Computed values

We ran r2SCAN + Kubo-Greenwood on PBEsol geometries on randomly placed P atoms on Ir sites in Ir in Fm-3m (2.9 per 100 lattice sites, atoms at rest, averaged over directions) (remark: not checked against measurements; spin-orbit coupling, which is left out, would probably raise it) and found that its residual resistivity is 14.4 μΩ cm and its residual resistivity per defect concentration is 5.0 μΩ cm per % of sites.